DFT results

Q: What does r²SCAN give for Zr4Tc (I4/m, #87) (spin-orbit: if heavy)?
A: The logarithmic mean energy of the phonons that couple in r2SCAN, with any correction for spin-orbit coupling is 14.7 meV, the London penetration depth without defects in r2SCAN, with any correction for spin-orbit coupling is 64 nm, the coherence length without defects is 66 nm, the spread of the superconducting gap over the Fermi surface in r2SCAN, with any correction for spin-orbit coupling is 36 % and the product of λ and the phonons' mean square energy in r2SCAN, with any correction for spin-orbit coupling is 189 meV².

Task: estimate the r²SCAN result for Mo2TcC (R-3m, #166) (spin-orbit: if heavy).
Answer: logarithmic mean energy of the phonons that couple in r2SCAN, with any correction for spin-orbit coupling 13.8 meV, London penetration depth without defects in r2SCAN, with any correction for spin-orbit coupling 53 nm, coherence length without defects in r2SCAN, with any correction for spin-orbit coupling 15 nm, spread of the superconducting gap over the Fermi surface in r2SCAN, with any correction for spin-orbit coupling 30 % and product of λ and the phonons' mean square energy in r2SCAN, with any correction for spin-orbit coupling 560 meV²

Q: What does r²SCAN give for Si3B11 (Cm, #8) (spin-orbit: if heavy)?
A: The logarithmic mean energy of the phonons that couple in r2SCAN, with any correction for spin-orbit coupling is 54.6 meV, the London penetration depth without defects in r2SCAN, with any correction for spin-orbit coupling is 94 nm, the coherence length without defects in r2SCAN, with any correction for spin-orbit coupling is 63 nm, the spread of the superconducting gap over the Fermi surface in r2SCAN, with any correction for spin-orbit coupling is 56 % and the product of λ and the phonons' mean square energy in r2SCAN, with any correction for spin-orbit coupling is 2642 meV².

Q: What does r²SCAN give for Nb4CN2 (Cmmm, #65) (spin-orbit: if heavy)?
A: The logarithmic mean energy of the phonons that couple in r2SCAN, with any correction for spin-orbit coupling is 21.8 meV, the London penetration depth without defects in r2SCAN, with any correction for spin-orbit coupling is 48 nm, the coherence length without defects in r2SCAN, with any correction for spin-orbit coupling is 49 nm, the spread of the superconducting gap over the Fermi surface in r2SCAN, with any correction for spin-orbit coupling is 111 % and the product of λ and the phonons' mean square energy in r2SCAN, with any correction for spin-orbit coupling is 784 meV².

Task: estimate the r²SCAN result for Li3Pd2CuH9 (P-3m1, #164) (spin-orbit: if heavy).
Answer: logarithmic mean energy of the phonons that couple in r2SCAN, with any correction for spin-orbit coupling 53.8 meV, London penetration depth without defects in r2SCAN, with any correction for spin-orbit coupling 41 nm, coherence length without defects in r2SCAN, with any correction for spin-orbit coupling 93 nm, spread of the superconducting gap over the Fermi surface in r2SCAN, with any correction for spin-orbit coupling 34 % and product of λ and the phonons' mean square energy in r2SCAN, with any correction for spin-orbit coupling 5664 meV²

Q: What does r²SCAN give for Zr2Nb12N (P4mm, #99) (spin-orbit: if heavy)?
A: The logarithmic mean energy of the phonons that couple in r2SCAN, with any correction for spin-orbit coupling is 12.1 meV, the London penetration depth without defects in r2SCAN, with any correction for spin-orbit coupling is 52 nm, the coherence length without defects in r2SCAN, with any correction for spin-orbit coupling is 15 nm, the spread of the superconducting gap over the Fermi surface in r2SCAN, with any correction for spin-orbit coupling is 27 %, the product of λ and the phonons' mean square energy in r2SCAN, with any correction for spin-orbit coupling is 363 meV² and the thermodynamic critical field at 0 K is 304 mT.

Q: What does r²SCAN give for In3Se4 (Fd-3m) (spin-orbit: if heavy)?
A: The logarithmic mean energy of the phonons that couple in r2SCAN, with any correction for spin-orbit coupling is 8.3 meV, the London penetration depth without defects in r2SCAN, with any correction for spin-orbit coupling is 80 nm, the coherence length without defects in r2SCAN, with any correction for spin-orbit coupling is 84 nm, the spread of the superconducting gap over the Fermi surface in r2SCAN, with any correction for spin-orbit coupling is 20 % and the product of λ and the phonons' mean square energy in r2SCAN, with any correction for spin-orbit coupling is 134 meV².

Q: What does r²SCAN give for CaYAs2 (R-3m, #166) (spin-orbit: if heavy)?
A: The logarithmic mean energy of the phonons that couple in r2SCAN, with any correction for spin-orbit coupling is 13.0 meV and the product of λ and the phonons' mean square energy in r2SCAN, with any correction for spin-orbit coupling is 87 meV².

Task: estimate the r²SCAN result for ScZrC2 (R-3m) (spin-orbit: if heavy).
Answer: logarithmic mean energy of the phonons that couple in r2SCAN, with any correction for spin-orbit coupling 44.0 meV, London penetration depth without defects in r2SCAN, with any correction for spin-orbit coupling 39 nm, coherence length without defects in r2SCAN, with any correction for spin-orbit coupling 326 nm, spread of the superconducting gap over the Fermi surface in r2SCAN, with any correction for spin-orbit coupling 83 % and product of λ and the phonons' mean square energy in r2SCAN, with any correction for spin-orbit coupling 1077 meV²

Q: What does r²SCAN give for Sc3ZrN3 (Cm, #8) (spin-orbit: if heavy)?
A: The logarithmic mean energy of the phonons that couple in r2SCAN, with any correction for spin-orbit coupling is 31.3 meV, the London penetration depth without defects in r2SCAN, with any correction for spin-orbit coupling is 77 nm, the coherence length without defects in r2SCAN, with any correction for spin-orbit coupling is 134 nm, the spread of the superconducting gap over the Fermi surface in r2SCAN, with any correction for spin-orbit coupling is 144 % and the product of λ and the phonons' mean square energy in r2SCAN, with any correction for spin-orbit coupling is 763 meV².

Q: What does r²SCAN give for TiNbRu2 (Fm-3m, #225) (spin-orbit: if heavy)?
A: The logarithmic mean energy of the phonons that couple in r2SCAN, with any correction for spin-orbit coupling is 16.6 meV, the London penetration depth without defects in r2SCAN, with any correction for spin-orbit coupling is 63 nm, the coherence length without defects in r2SCAN, with any correction for spin-orbit coupling is 13 nm, the spread of the superconducting gap over the Fermi surface in r2SCAN, with any correction for spin-orbit coupling is 29 % and the product of λ and the phonons' mean square energy in r2SCAN, with any correction for spin-orbit coupling is 405 meV².

Q: What does r²SCAN give for NaMgB4 (P6/mmm, #191) (spin-orbit: if heavy)?
A: The logarithmic mean energy of the phonons that couple in r2SCAN, with any correction for spin-orbit coupling is 57.6 meV, the London penetration depth without defects in r2SCAN, with any correction for spin-orbit coupling is 45 nm, the coherence length without defects in r2SCAN, with any correction for spin-orbit coupling is 28 nm, the spread of the superconducting gap over the Fermi surface in r2SCAN, with any correction for spin-orbit coupling is 167 % and the product of λ and the phonons' mean square energy in r2SCAN, with any correction for spin-orbit coupling is 2946 meV².

Q: What does r²SCAN give for Al3Si (Pm-3m, #221) (spin-orbit: if heavy)?
A: The logarithmic mean energy of the phonons that couple in r2SCAN, with any correction for spin-orbit coupling is 20.0 meV, the London penetration depth without defects in r2SCAN, with any correction for spin-orbit coupling is 21 nm, the coherence length without defects in r2SCAN, with any correction for spin-orbit coupling is 177 nm, the spread of the superconducting gap over the Fermi surface in r2SCAN, with any correction for spin-orbit coupling is 39 % and the product of λ and the phonons' mean square energy in r2SCAN, with any correction for spin-orbit coupling is 465 meV².

Q: What does r²SCAN give for Sc6Zr2C6NH (Fm-3m, #225) (spin-orbit: if heavy)?
A: The logarithmic mean energy of the phonons that couple in r2SCAN, with any correction for spin-orbit coupling is 44.6 meV, the London penetration depth without defects in r2SCAN, with any correction for spin-orbit coupling is 54 nm, the coherence length without defects in r2SCAN, with any correction for spin-orbit coupling is 122 nm, the spread of the superconducting gap over the Fermi surface in r2SCAN, with any correction for spin-orbit coupling is 62 % and the product of λ and the phonons' mean square energy in r2SCAN, with any correction for spin-orbit coupling is 1222 meV².

Task: estimate the r²SCAN result for ZnAl6Si2 (C2/m, #12) (spin-orbit: if heavy).
Answer: logarithmic mean energy of the phonons that couple in r2SCAN, with any correction for spin-orbit coupling 19.6 meV, London penetration depth without defects in r2SCAN, with any correction for spin-orbit coupling 26 nm, coherence length without defects in r2SCAN, with any correction for spin-orbit coupling 164 nm, spread of the superconducting gap over the Fermi surface in r2SCAN, with any correction for spin-orbit coupling 31 % and product of λ and the phonons' mean square energy in r2SCAN, with any correction for spin-orbit coupling 424 meV²

Q: What does r²SCAN give for Sc4Mo5C9 (P-6m2, #187) (spin-orbit: if heavy)?
A: The logarithmic mean energy of the phonons that couple in r2SCAN, with any correction for spin-orbit coupling is 24.5 meV, the London penetration depth without defects in r2SCAN, with any correction for spin-orbit coupling is 85 nm, the coherence length without defects in r2SCAN, with any correction for spin-orbit coupling is 3 nm, the spread of the superconducting gap over the Fermi surface in r2SCAN, with any correction for spin-orbit coupling is 59 % and the product of λ and the phonons' mean square energy in r2SCAN, with any correction for spin-orbit coupling is 2474 meV².

Task: estimate the r²SCAN result for ScNb4C4N (I4/mmm, #139) (spin-orbit: if heavy).
Answer: logarithmic mean energy of the phonons that couple in r2SCAN, with any correction for spin-orbit coupling 26.7 meV, London penetration depth without defects in r2SCAN, with any correction for spin-orbit coupling 44 nm, coherence length without defects in r2SCAN, with any correction for spin-orbit coupling 35 nm, spread of the superconducting gap over the Fermi surface in r2SCAN, with any correction for spin-orbit coupling 44 % and product of λ and the phonons' mean square energy in r2SCAN, with any correction for spin-orbit coupling 1375 meV²

Task: estimate the r²SCAN result for ZrNb3O (P4/nmm, #129) (spin-orbit: if heavy).
Answer: logarithmic mean energy of the phonons that couple in r2SCAN, with any correction for spin-orbit coupling 15.7 meV, London penetration depth without defects 48 nm, coherence length without defects in r2SCAN, with any correction for spin-orbit coupling 35 nm, spread of the superconducting gap over the Fermi surface in r2SCAN, with any correction for spin-orbit coupling 43 % and product of λ and the phonons' mean square energy in r2SCAN, with any correction for spin-orbit coupling 363 meV²

Task: estimate the r²SCAN result for Zr3Nb4Zn2 (I4/mmm, #139) (spin-orbit: if heavy).
Answer: logarithmic mean energy of the phonons that couple in r2SCAN, with any correction for spin-orbit coupling 13.5 meV, London penetration depth without defects in r2SCAN, with any correction for spin-orbit coupling 60 nm, coherence length without defects in r2SCAN, with any correction for spin-orbit coupling 35 nm, spread of the superconducting gap over the Fermi surface in r2SCAN, with any correction for spin-orbit coupling 60 %, product of λ and the phonons' mean square energy in r2SCAN, with any correction for spin-orbit coupling 238 meV² and depairing current density without defects 81 MA/cm²

Q: What does r²SCAN give for Zr5Zn2 (I4/mmm, #139) (spin-orbit: if heavy)?
A: The logarithmic mean energy of the phonons that couple in r2SCAN, with any correction for spin-orbit coupling is 11.7 meV, the London penetration depth without defects in r2SCAN, with any correction for spin-orbit coupling is 69 nm, the coherence length without defects in r2SCAN, with any correction for spin-orbit coupling is 55 nm, the spread of the superconducting gap over the Fermi surface in r2SCAN, with any correction for spin-orbit coupling is 30 % and the product of λ and the phonons' mean square energy in r2SCAN, with any correction for spin-orbit coupling is 167 meV².

Task: estimate the r²SCAN result for MgAl3 (Pm-3m) (spin-orbit: if heavy).
Answer: logarithmic mean energy of the phonons that couple in r2SCAN, with any correction for spin-orbit coupling 25.1 meV, London penetration depth without defects in r2SCAN, with any correction for spin-orbit coupling 24 nm, coherence length without defects in r2SCAN, with any correction for spin-orbit coupling 3773 nm and product of λ and the phonons' mean square energy in r2SCAN, with any correction for spin-orbit coupling 301 meV²

Task: estimate the r²SCAN result for Sc2ZrBC3 (P4/mmm) (spin-orbit: if heavy).
Answer: logarithmic mean energy of the phonons that couple in r2SCAN, with any correction for spin-orbit coupling 41.0 meV and product of λ and the phonons' mean square energy in r2SCAN, with any correction for spin-orbit coupling 832 meV²

Task: estimate the r²SCAN result for V3B7 (P6/m, #175) (spin-orbit: if heavy).
Answer: logarithmic mean energy of the phonons that couple in r2SCAN, with any correction for spin-orbit coupling 47.7 meV and product of λ and the phonons' mean square energy in r2SCAN, with any correction for spin-orbit coupling 590 meV²

Task: estimate the r²SCAN result for TiNb3V7Mo (R3m, #160) (spin-orbit: if heavy).
Answer: logarithmic mean energy of the phonons that couple in r2SCAN, with any correction for spin-orbit coupling 18.8 meV, London penetration depth without defects in r2SCAN, with any correction for spin-orbit coupling 104 nm, coherence length without defects in r2SCAN, with any correction for spin-orbit coupling 14 nm, spread of the superconducting gap over the Fermi surface in r2SCAN, with any correction for spin-orbit coupling 37 %, product of λ and the phonons' mean square energy in r2SCAN, with any correction for spin-orbit coupling 410 meV² and thermodynamic critical field at 0 K 170 mT